| Formula | Space group | Case | Method | Result |
|---|---|---|---|---|
| Tc₅W₂Ge₂ | I4/mmm, tetragonal | - | PBEsol | bulk modulus 280 GPa |
| MnNd₂Te₇ | Cmcm, orthorhombic | wavelength: 633, thickness: 10 | r²SCAN+rVV10 | redness a* 26; yellowness b* -3; chroma C* 27; share of sunlight that a flat surface absorbs 47 %; transmittance of daylight through a film 10 nm thick 71 %; width of the hyperbolic range of photon energy 1.76 eV |
| HgAsP | P41212 | - | HSE06 | theoretical band gap 1.03 eV |
| beryllium selenate | C222₁, orthorhombic | - | HSE06 | theoretical band gap 6.12 eV |
| CaGa2Si2As2 | P-3m1 | - | r²SCAN+rVV10 | density 4.19 g/cm³; energy above competing phases 12 meV/atom; cohesive energy 3.98 eV/atom |
| shandite-type Pb₂Pd₃S₂ | - | - | r²SCAN | volume 20.8 Å³ per atom |
| Au₂Pd₂Lu | Cmmm, orthorhombic | - | r²SCAN | volume 17.3 Å³ per atom |
| niobium(II) oxide | Pm-3m, cubic | - | Meep, on r²SCAN | contrast of the mask's dense lines 96.2 %; mask's difference in best focus between two pitches 6.6 nm |
| Tl₂AlHfAs₃O₁₂ | P2₁3, cubic | - | HSE06 | theoretical least direct gap 5.34 eV |
| MoCsF₄ | P2₁/c, monoclinic | - | r²SCAN | largest atomic moment 1.22 μB; magnetisation 0.00 T; lead of parallel spins over the best other order -109 meV per magnetic atom |
| Ge3SiS8 | C2 | - | r²SCAN+rVV10 | density 2.88 g/cm³; energy above competing phases 19 meV/atom; cohesive energy 3.92 eV/atom |
| SnIrHf | F-43m, cubic | - | r²SCAN | logarithmic mean energy of the phonons that couple in r2SCAN 11.8 meV; London penetration depth without defects in r2SCAN 64 nm; coherence length without defects in r2SCAN 87 nm; spread of the superconducting gap over the Fermi surface in r2SCAN 8 %; product of λ and the phonons' mean square energy in r2SCAN 135 meV² |
| InSe | Cc | (111) surface | r²SCAN | surface energy 0.24 J/m² |
| YGe₂Si₆O | R-3m, rhombohedral | - | Boltzmann equation in r²SCAN | share of the lattice thermal conductivity that is tunnelling between modes at 300 K by the Boltzmann equation in r2SCAN 1.00 %; ratio of the lattice thermal conductivity in r2SCAN at 300 K in the best direction to that in the worst 2.9; lattice thermal conductivity in r2SCAN at 300 K in the worst direction 11.02 W/(m K); mean width of the phonons, as a share of their frequency, in r2SCAN at 300 K 0.6 %; mean lattice thermal conductivity at 300 K by the Boltzmann equation in r2SCAN 25.19 W/(m K) |
| Nb₂TiCoO₈ | C2, monoclinic | - | r²SCAN+U | shear modulus 82 GPa; Young's modulus 212 GPa |
| HgCd2Te3 | Cmc21 | - | HSE06 | theoretical band gap 1.06 eV |